DFT results

Ba3Sn2S7 [P21/c] was studied in r²SCAN+rVV10, where its mean phonon frequency (Ba) equals 80 cm-1, its mean phonon frequency (Sn) equals 148 cm-1 and its mean phonon frequency (S) equals 212 cm-1.
Within r2SCAN, Sr3(BO3)P [P63/mmc] is found to have a mean phonon frequency (Sr) of 128 cm-1, a mean phonon frequency (B) of 897 cm-1, a mean phonon frequency (P) of 184 cm-1 and a mean phonon frequency (O) of 460 cm-1.
CaSn2O5 [Cmcm] was studied in r2SCAN, where its mean phonon frequency (Ca) equals 265 cm-1, its mean phonon frequency (Sn) equals 203 cm-1 and its mean phonon frequency (O) equals 433 cm-1.
Within r2SCAN, Na5UO6 [C2/m] is found to have a mean phonon frequency of 270 cm-1, a Debye temperature of the mean phonon frequency of 518 K, a widest phonon gap of 20 cm-1, a zero point energy of 50.3 meV/atom and an isochoric specific heat at 298 K of 0.569 J/(g K).
Within r2SCAN, rock-salt calcium oxide is found to have a mean phonon frequency (Ca) of 240 cm-1 and a mean phonon frequency (O) of 349 cm-1.
Within r2SCAN, FeTi3S6 [P-31c] is found to have a mean phonon frequency of 223 cm-1, a Debye temperature of the mean phonon frequency of 428 K, a widest phonon gap of 0 cm-1, a zero point energy of 41.5 meV/atom and an isochoric specific heat at 298 K of 0.571 J/(g K).
Within r²SCAN+U, In2VO5 [Pna21] is found to have a mean phonon frequency (In) of 161 cm-1, a mean phonon frequency (V) of 326 cm-1 and a mean phonon frequency (O) of 427 cm-1.
TiV2Se4 [C2/m] was studied in r2SCAN, where its mean phonon frequency equals 172 cm-1, its Debye temperature of the mean phonon frequency equals 329 K, its widest phonon gap equals 0 cm-1, its zero point energy equals 31.9 meV/atom and its isochoric specific heat at 298 K equals 0.352 J/(g K).
TlHoSe2 [R-3m] was studied in r²SCAN+rVV10, where its mean phonon frequency (Tl) equals 44 cm-1, its mean phonon frequency (Ho) equals 102 cm-1 and its mean phonon frequency (Se) equals 132 cm-1.
Within r²SCAN+rVV10, Pb2HgO2Cl2 [C2/m] is found to have a mean phonon frequency (Pb) of 76 cm-1, a mean phonon frequency (Hg) of 92 cm-1, a mean phonon frequency (O) of 381 cm-1 and a mean phonon frequency (Cl) of 116 cm-1.
Within r2SCAN, Hg2Sb2O7 [Fd-3m] is found to have a mean phonon frequency (Hg) of 87 cm-1, a mean phonon frequency (Sb) of 243 cm-1 and a mean phonon frequency (O) of 435 cm-1.
Cs2CuNbSe4 [Fddd] was studied in r²SCAN+rVV10, where its mean phonon frequency (Cs) equals 56 cm-1, its mean phonon frequency (Cu) equals 133 cm-1, its mean phonon frequency (Nb) equals 227 cm-1 and its mean phonon frequency (Se) equals 135 cm-1.
Within r²SCAN+rVV10, Rb3ZnBr5 [Pnma] is found to have a mean phonon frequency (Rb) of 67 cm-1, a mean phonon frequency (Zn) of 157 cm-1 and a mean phonon frequency (Br) of 87 cm-1.
Within r2SCAN, scheelite-type potassium periodate is found to have a mean phonon frequency (K) of 125 cm-1, a mean phonon frequency (I) of 229 cm-1 and a mean phonon frequency (O) of 404 cm-1.
ThNF [R-3m] was studied in r2SCAN, where its mean phonon frequency (Th) equals 131 cm-1, its mean phonon frequency (N) equals 464 cm-1 and its mean phonon frequency (F) equals 250 cm-1.
pyrite-type palladium diselenide was studied in r2SCAN, where its mean phonon frequency (Pd) equals 111 cm-1 and its mean phonon frequency (Se) equals 141 cm-1.